{"compound": "copper aluminum diselenide", "space_group": "R-3m, No. 166", "method": "GGA-PBEsol", "mass density [g/cm^3]": 4.753, "avg. NN distance r_NN [angstrom]": 2.318, "cell length a [angstrom]": 3.731, "unit-cell edge length c [angstrom]": 21.60, "average distance from the Se site to its 4 nearest neighbors [angstrom]": 2.470, "expt.": "CuAlSe2 (chalcopyrite, I-42d): density = 4.7 g/cm³"}
{"compound": "SnPbSSe", "space_group": "Pm, No. 6", "system": "-0.75% [010] uniaxial strain", "method": "GW (G₀W₀@PBEsol)", "calculated direct gap E_g,dir [eV]": 1.064}
{"compound": "TiCoAl2", "space_group": "Fm-3m, No. 225", "method": "r²SCAN", "remark": "without LO-TO splitting", "highest Γ-point phonon frequency [cm^-1]": 367}
{"compound": "AlFeP2S6", "system": "sheet", "method": "r²SCAN", "electron affinity (EA) [eV]": 3.80}
{"compound": "Al8P3As5", "space_group": "Amm2", "method": "GGA-PBEsol", "remark": "without LO-TO splitting", "highest Γ-point phonon frequency [cm^-1]": 421}
{"compound": "sodium bismuth titanate", "space_group": "P4/mmm, No. 123", "method": "GGA-PBEsol", "mass density [g/cm^3]": 6.112, "avg. NN distance r_NN [angstrom]": 2.075, "cell length a [angstrom]": 3.853, "unit-cell edge length c [angstrom]": 7.752, "average distance from the Bi site to its 12 nearest neighbors [angstrom]": 2.667, "expt.": "Na0.5Bi0.5TiO3 (alloy, rhombohedral perovskite, R3c): density = 6.01 g/cm³ (ceramic, X-ray density, powder XRD Rietveld)"}
{"compound": "ZnGeCSe", "space_group": "I212121, No. 24", "system": "at 10 gigapascals", "method": "GGA-PBEsol", "atomic volume [Å³ per atom]": 15.3}
{"compound": "InGaN2", "space_group": "P3m1", "system": "+2% biaxial strain in the (0001) plane", "method": "GGA-PBEsol", "atomic volume [Å³ per atom]": 13.8}